Simulation summary

We ran r2SCAN on the (001) surface of Sr-Pd-In compound Sr5Pd2In (I4/mcm, no. 140) (outermost layer In, subsurface 2 Sr) and found that its work function is 3.96 eV.

We ran r2SCAN on the (211) surface of sodium yttrium titanium oxide (NaYTiO4) (Pbcm, no. 57) (outermost layer O (out of Na2O), subsurface 2 Na (out of Na2O) and 2 O) and found that its filled surface states above valence top is 0.22 eV, its empty surface states below conduction bottom is 0.13 eV and its tensile surface stress averaged over directions is 1.1 N/m.

We ran r2SCAN on the (101) surface of barium iron arsenide (BaFe2As2) (I4/mmm, no. 139) (outermost layer As, subsurface Fe) and found that its outer atoms move out from slab middle (As) is 0.02 Å.

When the (10-1) surface of C7H14AgF3O3S4Si (P2_1, no. 4) (outermost layer F, subsurface 2 H (out of H4F), half a layer of H2C4O2, O, H2F (out of H4F), SF, S, C and 2 H, from the bulk band edges) is calculated with r2SCAN+rVV10, the ionization energy is 5.73 eV.